DFT results

When Sb substituting for Si at the (112)[1-10] symmetric tilt grain boundary in C11b MoSi2 (substituting on the most compressed Si site, one solute atom per 0.82 nm²) is calculated with r²SCAN (remark: not checked against measurements), the segregation energy relative to a substitutional site in bulk MoSi<sub>2</sub> (negative = favorable segregation) is 0.30 eV.